We ran r²SCAN+rVV10 on Ba6S5Cl (C2/m) and found that its formation energy per atom is -2.44 eV atom⁻¹.
We ran DFT (r2SCAN) on TaRuRhPt (Pmmm) and found that its formation energy per atom is -0.62 eV atom⁻¹.
We ran DFT (r2SCAN) on YZr2Ga2 (P4/mbm) and found that its formation energy per atom is -0.53 eV atom⁻¹.
When ZrNbTe3 (C2/m) is calculated with r²SCAN+rVV10, the formation energy per atom is -0.79 eV atom⁻¹.
When Sc5HfNi6 (Immm) is calculated with DFT (r2SCAN), the formation energy per atom is -0.46 eV atom⁻¹.
We ran DFT (r2SCAN) on La4B3C4 (P2/m) and found that its formation energy per atom is -0.45 eV atom⁻¹.
We ran r²SCAN+rVV10 on KAgSeCl6 (P312) and found that its formation energy per atom is -0.91 eV atom⁻¹.
When LaAu3Ga3 (Pmmn) is calculated with DFT (r2SCAN), the formation energy per atom is -0.61 eV atom⁻¹.
When PbAuCl6 (C2/m) is calculated with r²SCAN+rVV10, the formation energy per atom is -0.75 eV atom⁻¹.
When LiAt (P63mc) is calculated with r²SCAN+rVV10, the formation energy per atom is -1.14 eV atom⁻¹.
We ran DFT (r2SCAN) on Y3Zn4Sn2 (C2/m) and found that its formation energy per atom is -0.59 eV atom⁻¹.
We ran DFT (r2SCAN) on MgNiGe3 (Cmmm) and found that its formation energy per atom is -0.09 eV atom⁻¹.
When Na3Sc2NpSe6 (C2/m) is calculated with DFT (r2SCAN), the formation energy per atom is -1.81 eV atom⁻¹.
When Fe3Ni2Rh2 (C2/m) is calculated with DFT (r2SCAN), the formation energy per atom is -0.07 eV atom⁻¹.
We ran DFT (r2SCAN) on CaNiGa (P4/nmm) and found that its formation energy per atom is -0.45 eV atom⁻¹.
When Cs2Rb2RuO4 (C2/m) is calculated with DFT (r2SCAN), the formation energy per atom is -1.36 eV atom⁻¹.
We ran r²SCAN+rVV10 on Cs2GaNpCl6 (Fm-3m) and found that its formation energy per atom is -2.08 eV atom⁻¹.
We ran r²SCAN+rVV10 on C22H36N2O8S2 (P-1) and found that its formation energy per atom is -0.34 eV atom⁻¹.
When Sr2Rh3PtGe4 (P-4m2) is calculated with DFT (r2SCAN), the formation energy per atom is -0.75 eV atom⁻¹.
We ran DFT (r2SCAN) on HfNbSb (Pmmn) and found that its formation energy per atom is -0.47 eV atom⁻¹.
When Pd4TlSb2As (Imm2) is calculated with DFT (r2SCAN), the formation energy per atom is -0.38 eV atom⁻¹.
When PaV(PO4)2 (P-3m1) is calculated with r²SCAN+U, the formation energy per atom is -2.84 eV atom⁻¹.
We ran DFT (r2SCAN) on Sr (Fm-3m) and found that its formation energy per atom is 0.00 eV atom⁻¹.
When BaAuScSe3 (Cmcm) is calculated with r²SCAN+rVV10, the formation energy per atom is -1.60 eV atom⁻¹.